* HfO2(-111) (monoclinic, clean surface), band of the Si-Cl stretch of Cl bonded to Hf and Si (mixed with the symmetric Si-Cl stretch of Cl bonded to Si; skeletal bend at Si bonded to three Cl and O; one mode per cell) at the reacting site after the step SiCl4 → SiCl3* + Cl*, cell covering 1.3 square nanometres: DFT (PBEsol) (remark: not checked against measurements; the product may have lower forms; rough, from few k-points) in-plane IR intensity per cell (x + y) 41 km/mol
* amorphous SiO2 surface model (OH coverage = 4.1 nm⁻²), band of the Si-O stretch of OH bonded to Si (the 3rd highest in wavenumber of 3 such; one mode per cell) at the reacting site after the step (O)2Hf(NEtMe)2* + H2O → (O)2Hf(NEtMe)(OH)* + HNEtMe (earlier: Hf(NEtMe)4 binds at O-H and loses NEtMe as HNEtMe, then the grafted group loses NEtMe as HNEtMe to another O-H), cell covering 1.5 square nanometres: r²SCAN+rVV10 (remark: not checked against measurements; one small patch, and a learned potential made the glass; the product may have lower forms) IR band intensity per simulation cell (electric field along the surface normal) 13 km/mol